DFT results

crystal; symmetry; system; method; remark; A_iso(¹⁷⁷Hf) [MHz]; ¹⁷⁷Hf dipolar HFC A_dip (A∥ = A_iso + 2A_dip) [MHz]
monoclinic HfO2; -; point defect Vac_Hf, charge +1, spin 1/2, about C1 symmetry, nucleus: Hf with 7 O at 2.02 to 2.24 Å, 4.22 Å from the atom with the most spin; PBEsol on HSE06 geometries; "a lower, rearranged state exists; the state is in doubt; the isotropic part lacks core polarization"; 26.7; 5.56
ordered Hf0.5Zr0.5O2; No. 7; point defect N_i, polar orthorhombic phase, Hf and Zr in alternate (001) planes, charge +2, spin 1/2, about C1 symmetry, nucleus: Hf with 7 O at 1.97 to 2.27 Å and 1 N at 2.37 Å, 2.37 Å from the atom with the most spin; DD-PBE0 on HSE06 geometries; the isotropic part lacks core polarization; -7.78; 2.30
HfSiO4; No. 141; point defect Vac_Hf, charge -3, spin 1/2, about Cs symmetry, nucleus: Hf with 8 O at 2.11 to 2.26 Å, 4.56 Å from the atom with the most spin; DD-PBE0 on HSE06 geometries; "this charge is never the stable one; the isotropic part lacks core polarization"; -1.46; -0.06